Computed values

gaseous Y(NH2)(NMe2)2, name: amidobis(dimethylamido)yttrium by ωB97X-D3(BJ) => minimum center–ligand bond length r(Y–N) 2.149 angstrom, longest Y–N distance from the central atom to a ligand 2.168 angstrom, smallest N–Y–N bond angle 119 °, max. bond angle N-Y-N 122 °